compound  system  functional  remark  log10[uptake rate on W(110) / uptake rate on Si3N4] at 150 °C  log10[uptake rate on W(110) / uptake rate on Si3N4] at 250 °C  log10[uptake rate on W(110) / uptake rate on Si3N4] at 350 °C
adsorbate-free W(110) against non-crystalline Si3N4 with 4.3 NH2 and 4.3 NH per square nanometre  initial uptake of HfCl4 after the inhibitor tris(dimethylamino)(methyl)silane (100 Pa; a layer with a one-molecule gap in each cell wherever it stays), under 10 Pa of precursor  transition-state theory on rev-vdW-DF2//r²SCAN+rVV10 (no better than guessing on published processes)  this method missed its lab check on sticking probabilities; first steps on ideal surfaces, not a film's selectivity; one patch of a glass that a learned potential made; the slab has a lower form; this approach missed its lab check on selectivity; uptake on Si3N4 may be too high; uptake on W(110) may be too high  0.0  0.0  0.0